Computed values

1. otherwise clean Si(001)-2×1, reaction SnH2* → SnH* + H* (decomposition of an adsorbed fragment; the group's H moves to a surface Si atom that is two bonds from its site) bridging the two atoms of one dimer (Si and Si), 2.36 nm² cell: rev-vdW-DF2//r²SCAN+rVV10 (remark: r2SCAN+rVV10 missed its lab check on barriers; the path was followed in a higher electronic state) activation barrier 0.45 eV, reverse barrier 1.09 eV
2. SiOCH model surface of methylated a-SiO2 (2.8 Si-CH3/nm², 1.4 OH/nm²), reaction O-[C4H12NSi]* + MoCl5 → O-MoCl4* + [C4H12NSi]Cl at a full inhibitor layer of bis(dimethylamino)dimethylsilane (bound by SiMe2(NMe2)2 + H* → SiC4H12N* + C2H7N; 0.7 per nm²), 1.45 nm² periodic slab model: r²SCAN+rVV10 (remark: not checked against measurements; one patch of a glass that a learned potential made; the adsorbed precursor is ionized, so this holds only at about one per cell; the slab may have a lower form) activation barrier from the adsorbed state 2.87 eV